DFT results

Within DFT (r2SCAN), Be2ZrF8 (space group P-42m) is found to have a density of 3.29 g/cm³ and a cohesive energy of 5.51 eV/atom.

GaRuY₅ (space group C2) was studied in r2SCAN, from the Fermi surface, where its mean plasma frequency equals 1.11 eV.

Within r2SCAN, from the Fermi surface, CoSiTa (space group Pnma) is found to have a mean plasma frequency of 1.48 eV.

O₇Pr₆Se₂ (space group P31m) was studied in DFT (r2SCAN), where its largest coupling of a longitudinal thickness vibration equals 4.3 %, its largest longitudinal piezoelectric strain coefficient equals 6.7 pC/N, its largest longitudinal piezoelectric stress coefficient equals 0.70 C/m², its largest transverse coefficient e31,f of a clamped film equals 0.24 C/m², its largest longitudinal piezoelectric voltage coefficient equals 60.8 mV m/N and its largest harvesting figure e31,f²/ε equals 0.5 GPa.